HSE06 hybrid DFT gives a neutral In vacancy (next to 3 N) in In3Ga3N4As2 (space group Cm) (36-atom cell, from the pure elements) (remark: doubtful: it includes the strain energy of another functional's geometry) an E_f of 3.43 eV.
DFT (PBEsol) predicts that neutral antisite hafnium on the zirconium sublattice (HfZr) in HfZrAu2 (space group No. 99) (32-atom supercell) has a density of states N(E) averaged over approximately EF ± 0.4 eV of 0.508 states/eV per atom.
rVV10 predicts that neutral antisite gallium on the indium sublattice (GaIn) in a sheet of InGa3Se3S (32-atom supercell) has an ionization energy of 5.93 eV.
HSE06 hybrid DFT gives niobium incorporated on the magnesium sublattice (NbMg) (4-fold site) in magnesium orthosilicate (space group No. 36) (1 of 12 replaced) (remark: doubtful: the cells may differ in a second way, such as a distortion that only some of them made, so their differences needn't come from the stated change) a doped-site bond distance d_avg, averaged over the 4 nearest neighbours of 2.224 Å.